Calculated properties

When the Ag<sub>Zn</sub>–Zn<sub>i</sub> center in B4 OZn (global-minimum configuration found for each charge state) is calculated with r2SCAN (remark: not checked against measurements), the relaxation volume (charge +1, Fermi level at the valence band top) is 19.0 Å³, the relaxation volume (charge +1, Fermi level at the conduction band bottom) is 20.6 Å³, the slope of the formation energy with tensile biaxial strain in the (001) plane (charge +1, Fermi level at the valence band top) is -151 meV/%, the slope of the formation energy with tensile strain under uniaxial stress along [100] (charge +1, Fermi level at the valence band top, minimum over orientations) is -42 meV/% and the slope of the formation energy with tensile strain under uniaxial stress along [100] (charge +1, Fermi level at the valence band top, maximum over orientations) is -36 meV/%.
When a Ga atom (with a share of the trapped electrons; neighbours O at 1.88, 1.98 and 2.03 Å; nearest metal Ga at 2.43 Å; 1.42 Å from the defect) at an O vacancy (charge 0; the missing O was bonded to 2 Ga and 1 Zn; nearest metals Ga at 1.4 Å, Ga at 1.7 Å, Zn at 2.3 Å, Ga at 3.1 Å and Ga at 3.1 Å) in amorphous oxide of Ga and Zn in the atomic ratio 2:1 is calculated with LAK on r²SCAN geometries (remark: such values missed their lab check; a learned potential made the glass), the quadrupole coupling C_Q of ⁷¹Ga is -33.4 MHz and the field-gradient asymmetry η is 0.60.
We ran r²SCAN+rVV10//rev-vdW-DF2 on Si<sub>2</sub>Cl<sub>6</sub>* → 2 SiCl<sub>3</sub>* on Si-terminated TaSi<sub>2</sub>(10-12) with 17.7 nm⁻² of preadsorbed Ta (in-plane cell area 1.53 nm²) (remark: the same calculation in rev-vdW-DF2 missed its lab check on clean surfaces' barriers; the layer has a lower arrangement that the search missed; only an estimate, as no saddle converged; a reactant or product has no intact minimum; it binds differently on the clean surface) and found that its energy of the transition state less that on the clean surface, both relative to the gas is -1.98 eV.
We ran LAK on r²SCAN geometries on an O atom (bonded to 2 Ga and 1 Zn; 3.17 Å from the defect) at interstitial H (charge -1; as H on metal; nearest metals Ga at 1.6 Å, Zn at 2.2 Å, Zn at 2.8 Å, Ga at 2.9 Å and Ga at 3.0 Å) in amorphous oxide of Ga and Zn in the atomic ratio 5:1 (remark: such values missed their lab check; a learned potential made the glass; usually not the lowest form at this charge) and found that its quadrupole coupling C_Q of ¹⁷O is 4.45 MHz.